## Y<sub>2</sub>Pt (Pnma), spin polarisation off
r2SCAN results
shear modulus: 24 GPa
Young's modulus: 66 GPa

## cubic ReO3 (Pm-3m)
r2SCAN results
shear modulus: 139 GPa
Young's modulus: 355 GPa
experimental value: shear modulus 125.76 GPa (cubic, 293 K, Hill average from single-crystal elastic constants, resonance)

## YMgAu (P-62m)
r2SCAN results
shear modulus: 24 GPa
Young's modulus: 66 GPa

## Ti3ZnGa4Al2 (Cmmm)
r2SCAN results
shear modulus: 76 GPa
Young's modulus: 188 GPa

## LiCuS (F-43m)
PBE results
shear modulus: 40 GPa
Young's modulus: 101 GPa

## CeYNi2P2 (P-3m1)
r2SCAN results
shear modulus: 66 GPa
Young's modulus: 169 GPa

## LiMo2O4 (P-1)
r2SCAN+rVV10 results
shear modulus: 58.5 GPa
Young's modulus: 149 GPa

## Ba<sub>2</sub>SrWO<sub>6</sub> (P2<sub>1</sub>/c)
r2SCAN results
shear modulus: 38.2 GPa
Young's modulus: 103 GPa

## PbTeO<sub>3</sub> (P4<sub>1</sub>)
r2SCAN results
shear modulus: 21 GPa
Young's modulus: 53 GPa

## SrNbN<sub>2</sub> (R-3m), spin polarisation off
PBE results
shear modulus: 121 GPa
Young's modulus: 296 GPa

## Li3La3SnSi2 (P-62m)
r2SCAN results
shear modulus: 35 GPa
Young's modulus: 85 GPa

## TmCo2ScO6 (Pmc21)
PBE results
shear modulus: 97 GPa
Young's modulus: 251 GPa

## Mg2HgZnPo4 (Pmn21)
r2SCAN+rVV10 results
shear modulus: 11 GPa
Young's modulus: 31 GPa

## Li<sub>2</sub>PdSb (F-43m)
r2SCAN results
shear modulus: 32 GPa
Young's modulus: 83 GPa

## V<sub>6</sub>ReGe (Pm-3)
r2SCAN results
shear modulus: 91 GPa
Young's modulus: 241 GPa

## Ni<sub>5</sub>Be<sub>3</sub> (P4/mmm)
r2SCAN results
shear modulus: 110 GPa
Young's modulus: 279 GPa

## RbLa(CO<sub>3</sub>)<sub>2</sub> (R-3m)
r2SCAN results
shear modulus: 12 GPa
Young's modulus: 32 GPa

## Os<sub>2</sub>IrHg<sub>2</sub>Zn (P4/mmm)
r2SCAN results
shear modulus: 54 GPa
Young's modulus: 149 GPa

## CaIr<sub>4</sub>B<sub>4</sub> (P4<sub>2</sub>/n)
PBE results
shear modulus: 67.8 GPa
Young's modulus: 185 GPa

## Hf<sub>2</sub>PdSb<sub>3</sub> (P-4m2)
r2SCAN results
shear modulus: 39 GPa
Young's modulus: 104 GPa

## TiIr<sub>2</sub>Sn<sub>2</sub> (P-3m1)
r2SCAN results
shear modulus: 71 GPa
Young's modulus: 188 GPa

## Mn<sub>3</sub>Si<sub>3</sub>B<sub>2</sub>O<sub>12</sub> (Ia-3d)
r2SCAN+U results
shear modulus: 78 GPa
Young's modulus: 208 GPa

## NaRuGe<sub>4</sub> (I4/mcm)
r2SCAN results
shear modulus: 38 GPa
Young's modulus: 91 GPa

## NaAlO<sub>2</sub> (Pna2<sub>1</sub>)
r2SCAN results
shear modulus: 46.6 GPa
Young's modulus: 119 GPa

## CrFeBe<sub>4</sub> (F-43m)
r2SCAN results
shear modulus: 153 GPa
Young's modulus: 319 GPa

## Ra2VSi2O7Cl (P4bm)
r2SCAN+U results
shear modulus: 54 GPa
Young's modulus: 135 GPa

## Rb2SnTeO6 (P-31c)
r2SCAN+rVV10 results
shear modulus: 34 GPa
Young's modulus: 90 GPa

## Ti<sub>2</sub>GaC MAX phase
r2SCAN results
shear modulus: 119 GPa
Young's modulus: 283 GPa

## tetragonal Cu2SmGe2 (I4/mmm, #139)
PBE results
shear modulus: 55 GPa
Young's modulus: 140 GPa

## NaNbS<sub>2</sub> (P6<sub>3</sub>/mmc)
PBE results
shear modulus: 49 GPa
Young's modulus: 121 GPa

## NiS<sub>2</sub> (Pnnm)
r2SCAN results
shear modulus: 65 GPa
Young's modulus: 158 GPa

## LuHfRh<sub>2</sub> (Fm-3m)
PBE results
shear modulus: 24.9 GPa
Young's modulus: 71 GPa